Simulation summary

amorphous InGaZnO4 quenched at 270 K/ps, Zn atom (bonded to 4 O; 3.28 Å from the defect) at interstitial H (charge -1; as H on metal; nearest metals In at 1.8 Å, In at 2.8 Å, Zn at 3.1 Å, Ga at 3.1 Å and Zn at 3.3 Å); r2SCAN (remark: such values missed their lab check; a learned potential made the glass; usually not the lowest form at this charge); ⁶⁷Zn quadrupole coupling constant (C_Q): 21.8 MHz; EFG asymmetry parameter η: 0.71